Simulation summary

Crystal, Space group, System, Functional, Remark, Result
trigonal Ca3SeS2, #164, N(Se), hybrid DFT (HSE06), -, charge-state transition level (+/0) referenced to the VBM 0.52 eV; charge-state transition level (+/0) under the CBM 2.59 eV; charge-state transition level (0/−) referenced to the VBM 1.21 eV; charge-state transition level (0/−) under the CBM 1.90 eV
half-Heusler AlLiGe, -, Va(Li), hybrid DFT (HSE06), -, charge-state transition level (0/−) referenced to the VBM 0.02 eV; charge-state transition level (0/−) under the CBM 0.40 eV
LaY3Se6, P21/m, "(001) surface, ending in Se over YSe", r2SCAN+rVV10, -, tensile surface stress τ averaged over in-plane directions 0.7 N/m
chalcopyrite AgGaSe2, I-42d, Sr on Ag's site, hybrid DFT (HSE06), further charges may be stable, charge-state transition level (+/0) referenced to the VBM 1.39 eV; charge-state transition level (+/0) under the CBM 0.01 eV